1. Mo3O3N in P6_3/m, gap: HSE06, wavelength: 193, period: 100, width: 30, height: 150: Meep, on PBEsol wire-grid extinction ratio at 193 nm 35.5 dB, wire-grid transmittance at 193 nm 26 %
2. Ge3SiO4Se4 in P-4: Meep, on r²SCAN with the gap of HSE06 wire-grid extinction ratio at 193 nm 36.5 dB, wire-grid transmittance at 193 nm 25 %
3. AgNa2PS4 in I-42m: Meep, on r²SCAN with the gap of HSE06 wire-grid extinction ratio at 193 nm 35.2 dB, wire-grid transmittance at 193 nm 22 %
4. Cu2TiO4 in I41/a: Meep, on r²SCAN+U with the gap of HSE06 wire-grid extinction ratio at 193 nm 32.0 dB, wire-grid transmittance at 193 nm 26 %
5. PbSe3 in P21/m: Meep, on r²SCAN+rVV10 with the gap of HSE06 wire-grid extinction ratio at 193 nm 13.3 dB, wire-grid transmittance at 193 nm 26 %
6. Ca3GeN3 in R-3: Meep, on r²SCAN with the gap of HSE06 wire-grid extinction ratio at 193 nm 41.6 dB, wire-grid transmittance at 193 nm 28 %
7. YAg3OIBr3 in P4/nmm: Meep, on r²SCAN with the gap of HSE06 wire-grid extinction ratio at 193 nm 45.1 dB, wire-grid transmittance at 193 nm 28 %
8. Fe3Ni6S8 in R3m, gap: HSE06, wavelength: 193, period: 100, width: 30, height: 150: Meep, on r²SCAN wire-grid extinction ratio at 193 nm 29.5 dB, wire-grid transmittance at 193 nm 28 %
9. Ca2TeBrCl in R3m: Meep, on r²SCAN with the gap of HSE06 wire-grid extinction ratio at 193 nm 34.5 dB, wire-grid transmittance at 193 nm 26 %
10. Hf2Sc2C3Cl2 in P-3m1, gap: HSE06, wavelength: 193, period: 100, width: 30, height: 150: Meep, on r²SCAN wire-grid extinction ratio at 193 nm 34.6 dB, wire-grid transmittance at 193 nm 27 %
11. Mg3SrSiN4 in P4_2/m, gap: HSE06, wavelength: 193, period: 100, width: 30, height: 150: Meep, on r²SCAN with the gap of HSE06 wire-grid extinction ratio at 193 nm 36.9 dB, wire-grid transmittance at 193 nm 28 %
12. PtPdLa2O5 in P2/m: Meep, on r²SCAN with the gap of HSE06 wire-grid extinction ratio at 193 nm 35.0 dB, wire-grid transmittance at 193 nm 28 %
13. TiAl3-type Ni3Ta: Meep, on r²SCAN wire-grid extinction ratio at 193 nm 14.7 dB, wire-grid transmittance at 193 nm 31 %
14. Mg2Hg2Te3I2 in P-4m2: Meep, on r²SCAN+rVV10 with the gap of HSE06 wire-grid extinction ratio at 193 nm 29.4 dB, wire-grid transmittance at 193 nm 27 %
15. WFeO4 in P2/c: Meep, on r²SCAN wire-grid extinction ratio at 193 nm 22.8 dB, wire-grid transmittance at 193 nm 30 %
16. Na3Se4 in C2: Meep, on r²SCAN+rVV10 with the gap of HSE06 wire-grid extinction ratio at 193 nm 37.1 dB, wire-grid transmittance at 193 nm 29 %
17. Ag7Y2O2Br7Cl2 in I4/mmm: Meep, on r²SCAN with the gap of HSE06 wire-grid extinction ratio at 193 nm 58.7 dB, wire-grid transmittance at 193 nm 28 %
18. Cu3GeS4 in P-43m: Meep, on r²SCAN+rVV10 wire-grid extinction ratio at 193 nm 31.8 dB, wire-grid transmittance at 193 nm 26 %
19. LiNO3 in R-3c: Meep, on r²SCAN with the gap of HSE06 wire-grid extinction ratio at 193 nm 14.9 dB, wire-grid transmittance at 193 nm 41 %
20. K2BaYSe3I in P21/m: Meep, on r²SCAN with the gap of HSE06 wire-grid extinction ratio at 193 nm 53.1 dB, wire-grid transmittance at 193 nm 28 %
21. zinc blende CuCl: Meep, on r²SCAN with the gap of HSE06 wire-grid extinction ratio at 193 nm 17.3 dB, wire-grid transmittance at 193 nm 38 %
22. Au2MgY in Fm-3m: Meep, on r²SCAN wire-grid extinction ratio at 193 nm 18.0 dB, wire-grid transmittance at 193 nm 27 %
23. VTiSiO6 in P4_2nm: Meep, on r²SCAN+U with the gap of HSE06 wire-grid extinction ratio at 193 nm 32.5 dB, wire-grid transmittance at 193 nm 29 %
24. ZnBaOSe in R3m, gap: HSE06, wavelength: 193, period: 100, width: 30, height: 150: an index that was given by hand (remark: with an index that was given by hand) wire-grid extinction ratio at 193 nm 57.8 dB, wire-grid transmittance at 193 nm 28 %, film's refractive index n at 193 nm 2.22, film's extinction coefficient k at 193 nm 1.18